With r²SCAN, we obtain for an O atom (bonded to 1 Ga and 2 Zn; 3.22 Å from the defect) at an O vacancy holding one H (charge -1; as H on metal; the missing O was bonded to 1 Ga and 3 Zn; nearest metals Zn at 1.8 Å, Zn at 1.9 Å, Ga at 2.3 Å, Zn at 2.4 Å and Zn at 3.3 Å) in amorphous Ga-Zn-O with Ga:Zn = 1:2 (remark: not checked against measurements; a learned potential made the glass; metals trap two of the electrons, and in HSE06 such forms are almost never as stable as charge +1; includes a lasting rearrangement of the glass; without the cell's charged background, about 0.2 eV higher per unit of positive charge; with the core hole its sign may differ) an O 1s binding energy shift in the initial-state approximation, relative to the O mean in the pristine film of -0.18 eV and a defect-induced initial-state shift in the O 1s binding energy of the same atom of -0.10 eV.
Calculations on an O atom (bonded to 1 In and 2 Ga; 3.81 Å from the defect) at an O vacancy (charge +2; the missing O was bonded to 1 In and 2 Ga; nearest metals Ga at 2.0 Å, Ga at 2.1 Å, In at 2.2 Å, Ga at 3.3 Å and Ga at 3.5 Å) in amorphous In-Ga-O with In:Ga = 1:2 with r²SCAN (remark: not checked against measurements; a learned potential made the glass; without the cell's charged background, about 0.2 eV higher per unit of positive charge; with the core hole its sign may differ) yield an O 1s binding energy shift in the initial-state approximation, relative to the O mean in the pristine film of 0.25 eV and a defect-induced initial-state shift in the O 1s binding energy of the same atom of 0.46 eV.
With r²SCAN, we obtain for an O atom (bonded to 4 In; 2.61 Å from the defect) at two interstitial H from a split H2 (charge 0; as one H on metal and a hydroxyl; the metals nearest to either H are In at 1.9 Å, In at 2.4 Å, Ga at 2.4 Å, In at 2.5 Å and In at 2.9 Å) in amorphous In-Ga oxide (In:Ga = 3:1) (remark: not checked against measurements; a learned potential made the glass; with the core hole its sign may differ) an O 1s binding energy shift in the initial-state approximation, relative to the O mean in the pristine film of -0.17 eV and a defect-induced initial-state shift in the O 1s binding energy of the same atom of -0.08 eV.
With r²SCAN, we obtain for an O atom (bonded to 1 In, 1 Ga and 1 Zn; 3.56 Å from the defect) at an O vacancy holding one H (charge -1; as H on metal; the missing O was bonded to 2 Ga and 1 Zn; nearest metals Ga at 1.4 Å, Zn at 1.9 Å, Ga at 2.3 Å, Ga at 3.0 Å and Zn at 3.4 Å) in amorphous InGaZnO4 (remark: not checked against measurements; a learned potential made the glass; it may ionize in a larger cell; metals trap two of the electrons, and in HSE06 such forms are almost never as stable as charge +1; without the cell's charged background, about 0.2 eV higher per unit of positive charge; with the core hole its sign may differ) an O 1s binding energy shift in the initial-state approximation, relative to the O mean in the pristine film of -0.15 eV and a defect-induced initial-state shift in the O 1s binding energy of the same atom of -0.14 eV.
With r²SCAN, we obtain for an O atom (bonded to 1 In and 3 Zn; 3.65 Å from the defect) at an O vacancy with one H 2.9 Å away (charge -1; as H on metal; the missing O was bonded to 4 Zn; the metals nearest to the vacant site are Zn at 1.1 Å, Zn at 1.6 Å, Zn at 2.2 Å, Zn at 3.2 Å and Zn at 3.3 Å) in amorphous multicomponent oxide with In, Ga and Zn cations in a mole ratio of 1:1:4 (remark: not checked against measurements; a learned potential made the glass; metals trap two of the electrons, and in HSE06 such forms are almost never as stable as charge +1; includes a lasting rearrangement of the glass; without the cell's charged background, about 0.2 eV higher per unit of positive charge; with the core hole its sign may differ) an O 1s binding energy shift in the initial-state approximation, relative to the O mean in the pristine film of -0.16 eV and a defect-induced initial-state shift in the O 1s binding energy of the same atom of -0.03 eV.
With r²SCAN, we obtain for an O atom (bonded to 2 In, 1 Ga and 1 Zn; 2.94 Å from the defect) at interstitial H (charge +1; as a hydroxyl; nearest metals In at 2.5 Å, In at 2.6 Å, In at 2.7 Å, Ga at 2.7 Å and Zn at 3.0 Å) in amorphous multicomponent oxide with In, Ga and Zn cations in a mole ratio of 5:1:6 (remark: not checked against measurements; a learned potential made the glass; without the cell's charged background, about 0.2 eV higher per unit of positive charge; with the core hole its sign may differ) an O 1s binding energy shift in the initial-state approximation, relative to the O mean in the pristine film of 0.04 eV and a defect-induced initial-state shift in the O 1s binding energy of the same atom of -0.13 eV.
With r²SCAN, we obtain for an O atom (bonded to 1 Ga and 3 Zn; to 1 Ga and 2 Zn without the defect; 2.87 Å from the defect) at interstitial H (charge -1; as H on metal; nearest metals Ga at 1.6 Å, Zn at 1.8 Å, Ga at 2.9 Å, Ga at 3.2 Å and Zn at 3.2 Å) in amorphous Ga-Zn-O with Ga:Zn = 2:1 (remark: not checked against measurements; a learned potential made the glass; usually not the lowest form at this charge; without the cell's charged background, about 0.2 eV higher per unit of positive charge; with the core hole its sign may differ) an O 1s binding energy shift in the initial-state approximation, relative to the O mean in the pristine film of -0.33 eV and a defect-induced initial-state shift in the O 1s binding energy of the same atom of 0.20 eV.
With r²SCAN, we obtain for an O atom (bonded to 1 In, 1 Ga and 1 Zn; 3.46 Å from the defect) at an O vacancy (charge 0; the missing O was bonded to 2 Ga and 1 Zn; nearest metals Ga at 1.5 Å, Zn at 1.8 Å, In at 2.5 Å, Ga at 3.0 Å and Zn at 3.2 Å) in amorphous In-Ga-Zn oxide (In:Ga:Zn = 2:3:1) (remark: not checked against measurements; a learned potential made the glass; with the core hole its sign may differ) an O 1s binding energy shift in the initial-state approximation, relative to the O mean in the pristine film of -0.35 eV and a defect-induced initial-state shift in the O 1s binding energy of the same atom of -0.12 eV.
Calculations on an O atom (bonded to 3 Ga; 3.82 Å from the defect) at an O vacancy holding one H (charge +1; as H on metal; the missing O was bonded to 2 Ga and 1 Zn; nearest metals Ga at 1.7 Å, Ga at 2.2 Å, Zn at 2.7 Å, Ga at 2.9 Å and Ga at 3.5 Å) in amorphous multicomponent oxide with In, Ga and Zn cations in a mole ratio of 1:4:1 with r²SCAN (remark: not checked against measurements; a learned potential made the glass; without the cell's charged background, about 0.2 eV higher per unit of positive charge; with the core hole its sign may differ) yield an O 1s binding energy shift in the initial-state approximation, relative to the O mean in the pristine film of 0.58 eV and a defect-induced initial-state shift in the O 1s binding energy of the same atom of -0.03 eV.
Calculations on an O atom (bonded to 3 In; to 4 In without the defect; 2.67 Å from the defect) at interstitial H (charge -1; as H on metal; nearest metals In at 1.8 Å, In at 1.9 Å, In at 3.0 Å, In at 3.5 Å and Zn at 3.6 Å) in amorphous In-Zn oxide (In:Zn = 5:1) with r²SCAN (remark: not checked against measurements; a learned potential made the glass; usually not the lowest form at this charge; without the cell's charged background, about 0.2 eV higher per unit of positive charge; with the core hole its sign may differ) yield an O 1s binding energy shift in the initial-state approximation, relative to the O mean in the pristine film of -0.45 eV and a defect-induced initial-state shift in the O 1s binding energy of the same atom of -0.30 eV.
Calculations on an O atom (bonded to 3 In and 1 Ga; 3.46 Å from the defect) at interstitial H (charge +1; as a hydroxyl; nearest metals Ga at 2.4 Å, Ga at 2.4 Å, Ga at 2.4 Å, In at 2.8 Å and In at 2.9 Å) in amorphous In-Ga-O with In:Ga = 2:1 with r²SCAN (remark: not checked against measurements; a learned potential made the glass; without the cell's charged background, about 0.2 eV higher per unit of positive charge; with the core hole its sign may differ) yield an O 1s binding energy shift in the initial-state approximation, relative to the O mean in the pristine film of 0.09 eV and a defect-induced initial-state shift in the O 1s binding energy of the same atom of 0.40 eV.
With r²SCAN, we obtain for an O atom (bonded to 2 In and 1 Ga; 3.04 Å from the defect) at an O vacancy holding one H (charge +1; as H on metal; the missing O was bonded to 1 In and 2 Ga; nearest metals Ga at 1.6 Å, In at 2.1 Å, Ga at 2.1 Å, In at 3.5 Å and Ga at 3.7 Å) in amorphous In-Ga oxide (In:Ga = 1:1) (remark: not checked against measurements; a learned potential made the glass; without the cell's charged background, about 0.2 eV higher per unit of positive charge; with the core hole its sign may differ) an O 1s binding energy shift in the initial-state approximation, relative to the O mean in the pristine film of 0.26 eV and a defect-induced initial-state shift in the O 1s binding energy of the same atom of 0.19 eV.
With r²SCAN, we obtain for an O atom (bonded to 1 In and 2 Ga; 2.36 Å from the defect) at an O vacancy (charge +2; the missing O was bonded to 1 In and 2 Ga; nearest metals Ga at 1.7 Å, In at 2.4 Å, Ga at 2.9 Å, Ga at 3.0 Å and In at 3.4 Å) in amorphous multicomponent oxide with In, Ga and Zn cations in a mole ratio of 3:2:1 (remark: not checked against measurements; a learned potential made the glass; includes a lasting rearrangement of the glass; without the cell's charged background, about 0.2 eV higher per unit of positive charge; with the core hole its sign may differ) an O 1s binding energy shift in the initial-state approximation, relative to the O mean in the pristine film of 0.62 eV and a defect-induced initial-state shift in the O 1s binding energy of the same atom of 0.21 eV.
Calculations on an O atom (bonded to 2 In and 2 Zn; to 3 In and 1 Zn without the defect; 3.35 Å from the defect) at an O vacancy with one H 3.7 Å away (charge +1; as H on metal; the missing O was bonded to 3 In and 1 Zn; the metals nearest to the vacant site are Zn at 1.6 Å, In at 2.1 Å, In at 2.6 Å, Zn at 3.0 Å and In at 3.0 Å) in amorphous multicomponent oxide with In, Ga and Zn cations in a mole ratio of 5:1:3 with r²SCAN (remark: not checked against measurements; a learned potential made the glass; without the cell's charged background, about 0.2 eV higher per unit of positive charge; with the core hole its sign may differ) yield an O 1s binding energy shift in the initial-state approximation, relative to the O mean in the pristine film of -0.55 eV and a defect-induced initial-state shift in the O 1s binding energy of the same atom of -0.29 eV.
With r²SCAN, we obtain for an O atom (bonded to 1 In, 1 Ga and 2 Zn; 3.94 Å from the defect) at an O vacancy holding one H (charge +1; as H on metal; the missing O was bonded to 1 In and 2 Zn; nearest metals Zn at 1.9 Å, Zn at 1.9 Å, In at 2.8 Å, Ga at 3.2 Å and Ga at 3.4 Å) in amorphous multicomponent oxide with In, Ga and Zn cations in a mole ratio of 1:1:2 (remark: not checked against measurements; a learned potential made the glass; without the cell's charged background, about 0.2 eV higher per unit of positive charge; with the core hole its sign may differ) an O 1s binding energy shift in the initial-state approximation, relative to the O mean in the pristine film of 0.14 eV and a defect-induced initial-state shift in the O 1s binding energy of the same atom of -0.10 eV.
With r²SCAN, we obtain for an O atom (bonded to 2 Ga and 1 Zn; 2.93 Å from the defect) at an O vacancy holding two H (charge +2; as one H on metal and a hydroxyl; the missing O was bonded to 2 Ga and 1 Zn; nearest metals Ga at 1.9 Å, Ga at 1.9 Å, Ga at 3.5 Å, Zn at 3.8 Å and Ga at 3.8 Å) in amorphous Ga-Zn-O with Ga:Zn = 1:1 (remark: not checked against measurements; a learned potential made the glass; includes a lasting rearrangement of the glass; without the cell's charged background, about 0.2 eV higher per unit of positive charge; with the core hole its sign may differ) an O 1s binding energy shift in the initial-state approximation, relative to the O mean in the pristine film of 0.38 eV and a defect-induced initial-state shift in the O 1s binding energy of the same atom of 0.19 eV.
With r²SCAN, we obtain for an O atom (bonded to 2 Ga and 1 Zn; 3.20 Å from the defect) at an O vacancy (charge 0; the missing O was bonded to 1 Ga and 2 Zn; nearest metals Ga at 1.5 Å, Zn at 1.6 Å, Zn at 2.5 Å, Ga at 3.2 Å and Ga at 3.5 Å) in amorphous Ga-Zn oxide (Ga:Zn = 5:1) (remark: not checked against measurements; a learned potential made the glass; with the core hole its sign may differ) an O 1s binding energy shift in the initial-state approximation, relative to the O mean in the pristine film of -0.53 eV and a defect-induced initial-state shift in the O 1s binding energy of the same atom of -0.02 eV.
Calculations on an O atom (bonded to 4 In; 3.46 Å from the defect) at an O vacancy holding one H (charge +1; as H on metal; the missing O was bonded to 3 In; nearest metals In at 2.1 Å, In at 2.2 Å, In at 2.3 Å, In at 3.1 Å and In at 3.2 Å) in amorphous In2O3 with r²SCAN (remark: not checked against measurements; a learned potential made the glass; without the cell's charged background, about 0.2 eV higher per unit of positive charge; with the core hole its sign may differ) yield an O 1s binding energy shift in the initial-state approximation, relative to the O mean in the pristine film of 0.23 eV and a defect-induced initial-state shift in the O 1s binding energy of the same atom of 0.06 eV.
With r²SCAN, we obtain for an O atom (bonded to 1 In, 1 Ga and 2 Zn; 2.53 Å from the defect) at interstitial H (charge -1; as H on metal; nearest metals Ga at 1.6 Å, Zn at 1.8 Å, In at 2.5 Å, Zn at 2.7 Å and Ga at 3.1 Å) in amorphous multicomponent oxide with In, Ga and Zn cations in a mole ratio of 4:1:1 (remark: not checked against measurements; a learned potential made the glass; usually not the lowest form at this charge; includes a lasting rearrangement of the glass; without the cell's charged background, about 0.2 eV higher per unit of positive charge; with the core hole its sign may differ) an O 1s binding energy shift in the initial-state approximation, relative to the O mean in the pristine film of -0.14 eV and a defect-induced initial-state shift in the O 1s binding energy of the same atom of -0.06 eV.
Calculations on an O atom (bonded to 1 In and 2 Ga; to 1 In, 2 Ga and 1 Zn without the defect; 2.59 Å from the defect) at an O vacancy holding two H (charge +2; as one H on metal and a hydroxyl; the missing O was bonded to 2 In, 1 Ga and 1 Zn; nearest metals Zn at 2.0 Å, In at 2.2 Å, In at 2.3 Å, Ga at 2.5 Å and In at 3.4 Å) in amorphous In-Ga-Zn oxide (In:Ga:Zn = 1:2:1) with r²SCAN (remark: not checked against measurements; a learned potential made the glass; without the cell's charged background, about 0.2 eV higher per unit of positive charge; with the core hole its sign may differ) yield an O 1s binding energy shift in the initial-state approximation, relative to the O mean in the pristine film of 0.93 eV and a defect-induced initial-state shift in the O 1s binding energy of the same atom of 0.32 eV.
Calculations on an O atom (bonded to 1 In, 1 Ga and 1 Zn; to 2 In, 1 Ga and 1 Zn without the defect; 3.13 Å from the defect) at interstitial H (charge -1; as a hydroxyl; nearest metals Zn at 2.6 Å, Zn at 2.7 Å, In at 2.7 Å, Ga at 3.0 Å and Zn at 3.2 Å) in amorphous multicomponent oxide with In, Ga and Zn cations in a mole ratio of 2:1:2 with r²SCAN (remark: not checked against measurements; a learned potential made the glass; it may ionize in a larger cell; metals trap two of the electrons, and in HSE06 such forms are almost never as stable as charge +1; includes a lasting rearrangement of the glass; without the cell's charged background, about 0.2 eV higher per unit of positive charge; with the core hole its sign may differ) yield an O 1s binding energy shift in the initial-state approximation, relative to the O mean in the pristine film of -0.05 eV and a defect-induced initial-state shift in the O 1s binding energy of the same atom of 0.15 eV.
With r²SCAN, we obtain for an O atom (neighbours Ga at 1.85 Å (which has 4 O), Ga at 1.85 Å (4 O), Ga at 1.94 Å (4 O); 2.19 Å from the defect) at an O vacancy holding one H (charge +1; as H on metal; the missing O was bonded to 3 Ga; nearest metals Ga at 1.8 Å, Ga at 2.2 Å, Ga at 2.3 Å, Ga at 3.1 Å and Ga at 3.6 Å) in amorphous Ga2O3 (remark: not checked against measurements; a learned potential made the glass; without the cell's charged background, about 0.2 eV higher per unit of positive charge; with the core hole its sign may differ) an O 1s binding energy shift in the initial-state approximation, relative to the O mean in the pristine film of 0.78 eV and a defect-induced initial-state shift in the O 1s binding energy of the same atom of 0.65 eV.
Calculations on an O atom (bonded to 2 In and 2 Zn; 3.47 Å from the defect) at an O vacancy (charge 0; the missing O was bonded to 2 In, 1 Ga and 1 Zn; nearest metals In at 1.7 Å, Zn at 1.9 Å, Ga at 2.1 Å, In at 2.7 Å and Zn at 3.7 Å) in amorphous In-Ga-Zn oxide (In:Ga:Zn = 2:1:3) with r²SCAN (remark: not checked against measurements; a learned potential made the glass; with the core hole its sign may differ) yield an O 1s binding energy shift in the initial-state approximation, relative to the O mean in the pristine film of -0.22 eV and a defect-induced initial-state shift in the O 1s binding energy of the same atom of -0.03 eV.
With r²SCAN, we obtain for an O atom (bonded to 1 Ga and 2 Zn; 3.92 Å from the defect) at interstitial H (charge -1; as H on metal; nearest metals Zn at 1.5 Å, Zn at 2.0 Å, Zn at 2.7 Å, Zn at 2.8 Å and Zn at 3.0 Å) in amorphous Ga-Zn-O with Ga:Zn = 1:5 (remark: not checked against measurements; a learned potential made the glass; usually not the lowest form at this charge; without the cell's charged background, about 0.2 eV higher per unit of positive charge; with the core hole its sign may differ) an O 1s binding energy shift in the initial-state approximation, relative to the O mean in the pristine film of -0.06 eV and a defect-induced initial-state shift in the O 1s binding energy of the same atom of 0.02 eV.